perovskite NdRhO3 was studied in HSE (remark: 4f levels left out), where its theoretical electronic band gap equals 2.27 eV.
the gallium vanadium oxide GaVO3 (R3c, no. 161) was studied in r2SCAN+U, where its modulus of elasticity in shear equals 63.9 GPa and its elastic modulus equals 175 GPa.
Within r²SCAN, the aluminum germanide Al6Ge (P-4m2, no. 115) is found to have a formation energy per atom of 0.02 eV per atom.
ScW2N5 (Cmcm) was studied in PET-MAD, harmonic, on a structure that the potential relaxed and DFT didn't, where its wavenumber of the lowest-lying q = 0 optical phonon computed with an ML potential (negative for an unstable mode) equals -97 cm-1, its ω_max(Γ) (MLIP, no LO-TO splitting) equals 897 cm-1, its lowest phonon frequency at cell-doubling wavevectors from a machine-learning potential (negative if imaginary) equals -91 cm-1, its most negative phonon frequency (MLIP, 0 if no imaginary modes) equals -97 cm-1 and its MLIP maximum phonon frequency equals 988 cm-1.